| crystal | system | theory | remark | energy of the transition state relative to the gas-phase reactant [eV] |
|---|---|---|---|---|
| surface reaction SiHCl₃* → SiCl₃* + H* on the (110) face of CsCl-type RuSi with mixed Ru–Si termination and 16.5 preadsorbed Ru per nm² | in-plane cell area 0.97 nm² | rev-vdW-DF2 | this method missed its lab check on clean surfaces' barriers; the program warned about an electronic state; the saddle is mainly another motion than the bond's breaking | -0.61 |
| the reaction CH3CH2I* → CH2CH2I* + H* on Ru(0001) precovered with 1.3 PhEt per nm² | 1.59 nm² cell, PhEt: ethylbenzene | optB88-vdW//rev-vdW-DF2 | the same calculation in rev-vdW-DF2 missed its lab check on clean surfaces' barriers; any barrier to entering the layer is left out; a reactant or product has no intact minimum; further bonds break past the saddle | -1.09 |
| reaction Rh(CH2CHCHCH2)(Cp)* → Rh(Cp)* + CH2CHCHCH2* on Rh(111) precovered with 5.7 NH per nm² | in-plane cell area 1.57 nm² | optB88-vdW//rev-vdW-DF2 | the same calculation in rev-vdW-DF2 missed its lab check on clean surfaces' barriers; the barrier may be too high, as the path starts above the reactants' lowest state; the saddle has no imaginary mode on a rigid slab; DFT didn't follow the whole path | -0.23 |
| reaction Ir(C2H4)2(acac)* → Ir(CH3C(O)CC(CH3)O)(C2H4)2* + H* on Ir(111) precovered with 2.5 acac per nm² | 1.61 nm² cell, acac: acetylacetonate | r2SCAN+rVV10//rev-vdW-DF2 | the same calculation in rev-vdW-DF2 missed its lab check on clean surfaces' barriers; the barrier may be far too high, as the path may not begin at the reactant's lowest pose; any barrier to entering the layer is left out | -0.39 |